PBEsol ΔSCF on r2SCAN geometries gives a Ti atom (bonded to 5 N at 2.03 to 2.12 Å and 1 O at 2.21 Å; bonded to the added O; 4.2 Å into the electrode from the electrode's outer plane) at O on N's site (4.2 Å into the electrode from the electrode's outer plane) in a stack of amorphous HfO$_2$ capacitor with TiN(001) electrodes (remark: atoms' shifts narrowly missed their lab check; one small model of the interface; the stack has a lower, rebuilt form) a Ti 2p core-level shift (CLS) referenced to the same atom in the defect-free cell of -0.03 eV, an initial-state contribution to the Ti 2p core-level shift relative to the same atom without the defect of 0.04 eV and a core-hole screening contribution to the Ti 2p shift with respect to the same atom in the absence of the defect of -0.07 eV.